Formula	Symmetry	System	Functional	Result
FrRb<sub>3</sub>Te<sub>2</sub>	P-4m2, tetragonal	iodine at the tellurium position (I<sub>Te</sub>), sublattice concentration 1/8	DD-PBE0	largest on-site spin moment 0.006 μB
Zr<sub>4</sub>InGeN<sub>2</sub>	P-6m2, hexagonal	(11-20)-oriented surface, t<sub>film</sub> = 8.1 Å	HISS	WF 3.22 eV